ordered AuGaSe0.5Te1.5 (Pmm2, no. 25) (P = 4.5 GPa) was studied in r²SCAN, where its lattice constant a equals 3.956 Å, its lattice constant b equals 5.623 Å, its lattice constant c equals 7.945 Å, its density equals 9.350 g/cm³, its mean distance to the nearest neighbour equals 2.754 Å and its mean distance from the Au site to its 6 nearest neighbours equals 2.832 Å.
Si5C3Ge2 (R3m, no. 160) was studied in PET-OMAD-S (machine-learned potential), where its shear modulus (Hill average) equals 56.28 GPa, its Young's modulus (Hill average) equals 146.8 GPa, its elastic constant C11 equals 174.8 GPa, its elastic constant C12 equals 64.63 GPa, its elastic constant C13 equals 108.2 GPa and its elastic constant C33 equals 266.3 GPa.
Sn3S5Se (P3m1, no. 156) (P = 0.5 GPa) was studied in HSE06@PBE, where its calculated band gap equals 1.44 eV.
MnFePtNi (P4mm, no. 99) was studied in PBEsol, where its volume equals 12.5 Å³ per atom.
HfZrTiSiO8 (P2) (-2% biaxial strain in the (100) plane) was studied in LDA, where its mean electron mass equals 0.89 electron masses.
Within PET-OMat-S (machine-learned potential), Co2PtPd (Pmmm, no. 47) (biaxial ε∥ = +1.5%, (001) plane) is found to have a volume of 13.7 Å³ per atom.
Within PBEsol, SnGeSb2Te5 (Cm) (-1% biaxial strain in the (010) plane) is found to have an energy relative to the unstrained cell of 1.887 meV/atom and a mean in-plane stress, positive in tension of -0.995 GPa.
Within r²SCAN, Ag2FeF5 (I41/amd, no. 141) is found to have a largest spin moment on one atom of 4.130 μB.
Within r2SCAN+D3(BJ), WMoS2Se2 (Pm) is found to have a lattice constant a of 5.598 Å, a lattice constant b of 3.234 Å, a lattice constant c of 12.75 Å, a density of 7.220 g/cm³, a mean distance to the nearest neighbour of 2.442 Å and a β of the conventional cell of 90.02 °.
Within r²SCAN, CrFeTe2 (P-3m1) (remark: doubtful: it includes the strain energy of another functional's geometry) is found to have an energy of formation of -0.01 eV per atom.
CuScW2O8 (P2, no. 3) was studied in PBE (remark: doubtful), where its hole mass (harmonic mean over directions) equals 2.523 m_e.
Within LDA, ordered MnCd0.5Zn0.5O2 (P4/mmm, no. 123) (remark: not the ground state) is found to have a calculated band gap of 0.00 eV.
Within PBEsol, Ca2Ti2MnO8 (C2/m) (+1% biaxial strain in the (001) plane) is found to have a largest spin moment on one atom of 2.383 μB, an energy relative to the unstrained cell of 1.467 meV/atom and a mean in-plane stress, positive in tension of 1.978 GPa.
Within LDA, Al2InN3 (P-3m1) (-1% biaxial strain in the (0001) plane) is found to have a mean electron mass of 0.36 electron masses.
GeSi2N4 (Pm, no. 6) (-3% strain along the [001] axis, no transverse cell relaxation) was studied in AM05, where its mean electron mass equals 0.42 electron masses.
Within PBE, Ca2TiGeO6 (P4/mmm, no. 123) is found to have a volume of 11.4 Å³ per atom.
Within PBEsol, WIrCoAl (P4mm, no. 99) (same cell size and shape as TiIrCoAl) (remark: doubtful) is found to have a mean Fermi velocity of 2.429 10⁵ m/s and a Drude plasma energy (along c) of 2.388 eV.
Within r²SCAN, InGaS3 (R3c) (-1.5% biaxial strain in the (0001) plane) is found to have a volume of 19.8 Å³ per atom.
Within MACE-MPA-0 (machine-learned potential), an isolated sheet of tin monoxide (in-plane strain: +0.8%, biaxial) is found to have a lowest optical phonon at the zone centre (negative if imaginary) of 77.92 cm⁻¹.
Within PBE, Li2ZrMoO6 (R3, no. 146) (P = 2.5 GPa) is found to have a lattice constant a of 5.177 Å, a lattice constant c of 13.93 Å, a density of 4.575 g/cm³, a mean distance to the nearest neighbour of 1.936 Å, a shortest distance from Zr to its first shell of neighbours of 1.993 Å and a longest distance from Zr to its first shell of neighbours of 1.993 Å.
Within LDA, pre-perovskite PTO (I4/m, no. 87) is found to have a hole mass (harmonic mean over directions) of 1.288 m_e.
trigonal selenium (P3221, no. 154) was studied in PBEsol, where its bulk modulus equals 30 GPa. In the lab, it shows a bulk modulus of 9.1 GPa (hexagonal, 298 K).
Within PET-OMat-S (machine-learned potential), TiNbGeSi3 (C222, no. 21) is found to have a lowest optical phonon at the zone centre (negative if imaginary) of 116.5 cm⁻¹.
ZrVTi2Si4 (Pmmm, no. 47) was studied in PBE, where its density of states within about 0.2 eV of the Fermi level equals 0.673 states/eV per atom.
CaIn2Si2 (P4mm, no. 99) ((001)-plane biaxial strain: +3%, cell clamped out of plane) was studied in PBE+D3, where its calculated band gap equals 0.00 eV.
Ti2Ru4PtAl3 (R3m, no. 160) was studied in r²SCAN, where its energy of formation equals -0.96 eV per atom.
Within PET-OMat-S (machine-learned potential), sinoite (disilicon dinitride oxide) (+2% strain along the [001] axis, no transverse cell relaxation) is found to have an energy relative to the unstrained cell of 4.944 meV/atom and a uniaxial stress, positive in tension of 6.459 GPa.
TaVO5 (I4mm, no. 107) (P = 10 GPa) was studied in PBEsol, where its lattice constant a equals 5.059 Å, its lattice constant c equals 8.680 Å, its density equals 4.662 g/cm³, its mean distance to the nearest neighbour equals 1.760 Å, its shortest distance from V to its first shell of neighbours equals 1.705 Å and its longest distance from V to its first shell of neighbours equals 1.770 Å.
Within CHGNet 0.3.0+D3(BJ) (machine-learned potential), lanthanum yttrium oxide (P3m1, no. 156) (biaxial ε∥ = -1.2%, (11-20) plane) is found to have a volume of 14.8 Å³ per atom.
Zr2Al (I4/mcm, no. 140) (biaxial ε∥ = -0.5%, (001) plane) was studied in EAM (force field) (remark: doubtful: it relaxed to a cell whose proportions differ from the given one's by over 8%), where its volume equals 21.3 Å³ per atom.
Within MACE-MPA-0+D3(BJ) (machine-learned potential), ordered Mg0.5Zn0.5Cl2 (C2/m, no. 12) (biaxial ε∥ = +1.6%, (100) plane) is found to have a lowest optical phonon at the zone centre (negative if imaginary) of 87.98 cm⁻¹.
Within PBE, ordered CuIn0.5Al0.5O2 (P-3m1, no. 164) (remark: doubtful) is found to have a static permittivity of 9.9.